First-principles data

Within r²SCAN on HSE06 geometries, a substitutional sulfur impurity at the oxygen site complexed with a substitutional zirconium impurity at the hafnium site (SO–ZrHf) in m-hafnium dioxide (charge +1, spin 1/2, on the O site with 3 Hf at a mean 2.08 Å, about C1 symmetry, nucleus: O with 3 Hf at 2.06 to 2.23 Å and 1 S at 2.35 Å, 2.35 Å from the atom with the most spin) (remark: this charge is never the stable one) is found to have a ¹⁷O NQCC of -3.09 MHz and a spin-up minus spin-down electron count in the atom's Voronoi cell of 0.265 electrons.
Within r²SCAN on HSE06 geometries, a substitutional niobium impurity at the zirconium site complexed with a substitutional scandium impurity at the zirconium site (NbZr–ScZr) in baddeleyite (zirconium oxide) (charge +1, spin 1/2, about C1 symmetry, nucleus: O with 2 Zr at 2.18 to 2.26 Å and 1 Sc at 2.20 Å, with the most spin) (remark: a lower, rearranged state exists) is found to have a ¹⁷O NQCC of -12.5 MHz and a spin-up minus spin-down electron count in the atom's Voronoi cell of 0.722 electrons.
Within DD-PBE0 on HSE06 geometries, a substitutional chlorine impurity at the oxygen site complexed with a substitutional fluorine impurity at the oxygen site (ClO–FO) in α-aluminium oxide in #167 (charge +1, spin 1/2, about C1 symmetry, nucleus: O with 4 Al at 1.87 to 1.99 Å, 3.9 Å from the atom with the most spin) (remark: this charge is never the stable one; the sign means little, as η is near 1) is found to have a ¹⁷O NQCC of 2.61 MHz.